Formula	Case	Functional	Remark	Result
O vacancy near the Al₂O₃/cation-terminated In₀.₅Ga₀.₅As(001) interface	0.1 Å into the In0.5Ga0.5As from interface 1, the upper cation-terminated (001) face of In0.5Ga0.5As against Al2O3, total charge 0, reaction: the O vacancy + H2 → 2 H on its cations	RPBE + transition-state theory with a kT/h prefactor	one path at one site in one model; an end point may not be fully relaxed; the path dips below its end; not checked against measurements	log10 kr (s⁻¹, ZPE-corrected, T = 125 °C) 5.2; log10 kr (s⁻¹, ZPE-corrected, T = 400 °C) 8.6
amorphous Ga-Zn oxide (Ga:Zn = 2:1)	Ga atom (neighbours O at 1.79, 1.83, 1.84 and 1.91 Å; nearest metal Ga at 2.68 Å; 4.39 Å from the defect) at an O vacancy (charge +1; the missing O was bonded to 3 Ga; nearest metals Ga at 1.7 Å, Ga at 2.4 Å, Zn at 3.3 Å, Zn at 3.4 Å and Ga at 3.5 Å)	HSE06 on r2SCAN geometries	not checked against measurements; a learned potential made the glass; this method's Ga and In couplings were 30 to 70% too small in two measured radicals; the isotropic part lacks core polarization; this form is never the stable one in HSE06	⁶⁹Ga isotropic hyperfine coupling constant 67.2 MHz; smallest-magnitude principal value of the ⁶⁹Ga hyperfine tensor 64.6 MHz; principal ⁶⁹Ga HFCC (middle in magnitude) 64.7 MHz; principal value of A(⁶⁹Ga) with the largest magnitude 72.4 MHz
zinc blende AlN with Lu on 25% of the cation sites	stress-free, one quasi-random Al36Lu12N48 cell	r2SCAN+rVV10	-	effective coordination number around Al 4.0; mean interatomic distance from Al to its bonded neighbors 1.914 Å; effective coordination number around Lu 4.0; mean interatomic distance from Lu to its bonded neighbors 2.151 Å; effective coordination number around N 3.7; mean interatomic distance from N to its bonded neighbors 1.944 Å
aluminum- and tantalum-codoped Hf₀.₅Zr₀.₅O₂, space group Pbcn (No. 60), cation-site fractions 12.5% Al and 12.5% Ta	fully relaxed, single Hf₁₂Zr₁₂Al₄Ta₄O₆₄ SQS	r2SCAN+rVV10	not checked against measurements	theoretical bandgap (counting any defect levels) 4.2 eV